Simulation summary

According to r2SCAN+rVV10, HfGeCl₆ in P3̄1c has a me* of 14.00 m₀.